First-principles data

Calculations on a Ga atom (bonded to 4 O; 3.43 Å from the defect) at interstitial H (charge -1; as a hydroxyl; nearest metals Zn at 2.2 Å, Zn at 2.3 Å, Zn at 2.4 Å, Zn at 2.5 Å and Zn at 2.8 Å) in amorphous Ga-Zn mixed oxide with a molar Ga-to-Zn ratio of 1:1 with r2SCAN (remark: such values missed their lab check; a learned potential made the glass; metals trap two of the electrons; includes a lasting rearrangement of the glass) yield a quadrupole coupling C_Q of ⁷¹Ga of 19.9 MHz and a field-gradient asymmetry η of 0.57.
With LAK on r2SCAN geometries, we obtain for a Ga atom (bonded to 5 O; 3.69 Å from the defect) at an O vacancy holding one H (charge -1; as H on metal; the missing O was bonded to 2 Ga; nearest metals Ga at 1.9 Å, Ga at 2.3 Å, Zn at 2.6 Å, Ga at 2.9 Å and Zn at 3.0 Å) in amorphous multicomponent oxide with In, Ga and Zn cations in a mole ratio of 1:4:1 (remark: such values missed their lab check; a learned potential made the glass; metals trap two of the electrons, and in HSE06 such forms are almost never as stable as charge +1) a quadrupole coupling C_Q of ⁷¹Ga of 14.3 MHz.
Calculations on a Ga atom (with a share of the trapped electrons; neighbours O at 1.85, 1.90 and 1.94 Å; H at 1.94 Å; nearest metal Ga at 2.45 Å; 1.68 Å from the defect) at an O vacancy holding one H (charge -1; as H on metal; the missing O was bonded to 3 Ga; nearest metals Ga at 1.7 Å, Ga at 1.8 Å, Ga at 2.2 Å, Zn at 2.9 Å and Ga at 3.1 Å) in amorphous Ga-Zn mixed oxide with a molar Ga-to-Zn ratio of 2:1 with HSE06 on r2SCAN geometries (remark: such values missed their lab check; a learned potential made the glass; metals trap two of the electrons) yield a quadrupole coupling C_Q of ⁷¹Ga of -24.4 MHz and a field-gradient asymmetry η of 0.44.
Calculations on a Ga atom (bonded to 5 O; 2.21 Å from the defect) at an O vacancy (charge 0; the missing O was bonded to 3 Ga; nearest metals Ga at 1.4 Å, Ga at 1.8 Å, Ga at 2.2 Å, Ga at 3.4 Å and Ga at 3.4 Å) in amorphous In-Ga mixed oxide with a molar In-to-Ga ratio of 1:5 with r2SCAN (remark: such values missed their lab check; a learned potential made the glass) yield a quadrupole coupling C_Q of ⁷¹Ga of -25.3 MHz and a field-gradient asymmetry η of 0.45.
With HSE06 on r2SCAN geometries, we obtain for a Ga atom (bonded to 5 O; 3.01 Å from the defect) at interstitial H (charge -1; as H on metal; nearest metals Ga at 1.6 Å, Ga at 1.8 Å, Ga at 2.8 Å, Ga at 2.8 Å and Ga at 3.0 Å) in amorphous-phase Ga2O3 (remark: such values missed their lab check; a learned potential made the glass; usually not the lowest form at this charge; includes a lasting rearrangement of the glass) a quadrupole coupling C_Q of ⁷¹Ga of -12.9 MHz.
With r2SCAN with semicore states, we obtain for a Ga atom (bonded to 4 O at 1.79 to 1.93 Å) in amorphous In-Ga oxide (In:Ga = 1:2) (defect-free, quenched sample 3) (remark: such values missed their lab check; a learned potential made the glass) a quadrupole coupling C_Q of ⁷¹Ga of 32.6 MHz.
With r2SCAN, we obtain for a Ga atom (bonded to 4 O; 3.38 Å from the defect) at interstitial H (charge +1; as a hydroxyl; nearest metals Ga at 2.3 Å, Ga at 2.3 Å, Ga at 2.5 Å, Ga at 3.3 Å and Ga at 3.3 Å) in amorphous Ga-Zn mixed oxide with a molar Ga-to-Zn ratio of 5:1 (remark: such values missed their lab check; a learned potential made the glass) a quadrupole coupling C_Q of ⁷¹Ga of 18.9 MHz and a field-gradient asymmetry η of 0.18.
Calculations on a Ga atom (bonded to 4 O and 1 H; to 4 O without the defect; 1.74 Å from the defect) at an O vacancy with one H 3.9 Å away (charge -1; as H on metal; the missing O was bonded to 2 Ga and 1 Zn; the metals nearest to the vacant site are Ga at 1.3 Å, Ga at 2.1 Å, In at 2.1 Å, Ga at 3.3 Å and Ga at 3.4 Å) in amorphous multicomponent oxide with In, Ga and Zn cations in a mole ratio of 1:2:1 with HSE06 on r2SCAN geometries (remark: such values missed their lab check; a learned potential made the glass; metals trap two of the electrons, and in HSE06 such forms are almost never as stable as charge +1) yield a quadrupole coupling C_Q of ⁷¹Ga of -10.9 MHz.